At the PBEsol level, Ca2Mg2CuSe5 (Imm2) (remark: doubtful: the cell and its end members may not have kept one structure) shows an energy of mixing from Mg4CuSe5 and Ca4CuSe5 in the Immm structure of 23.89 meV/atom.